DFT results

compound & symmetry & case & functional & result \\
\hline
PbZnS2 & I-42d & - & optPBE-vdW & average volume per atom 25 Å³/atom \\
Ca$_2$ScBiO$_6$ & Fm$\bar{3}$m, No. 225 & - & PBEsol & formation enthalpy -2.3 eV per atom \\
alpha-GeSe & Pnma & -0.75% uniaxial strain along [010] & r2SCAN+rVV10 & conduction-band effective mass 0.25 m0 \\
Ba$_4$Ta$_2$O$_9$ & P6$_3$/m, No. 176 & -2.4% uniaxial strain along [1-100] & r2SCAN & E$_{strain}$ 3.369 meV per atom; uniaxial stress (+ tensile, − compressive) -2.420 GPa \\
V$_3$MoAl$_2$C$_2$ & P3m1, No. 156 & - & LDA & density of states N(E) averaged over approximately E$_F$ ± 0.2 eV 0.572 states/eV per atom \\
Ba$_3$SiO & Pm$\bar{3}$m, No. 221 & - & r2SCAN & formation enthalpy -1.4 eV per atom \\
Cu$_2$BiMnSe$_4$ & I$\bar{4}$2m, No. 121 & - & r2SCAN & average volume per atom 25 Å³/atom \\
Mg$_4$S$_2$I$_3$Br & Cm, No. 8 & - & HSE06+D3(BJ) & formation enthalpy -1.6 eV per atom \\